1. Zn$_{4}$MgS$_{3}$Te$_{2}$(11-20) (R3m, rhombohedral), 6.0 Å film: GGA-PBEsol computed bandgap energy 2.25 eV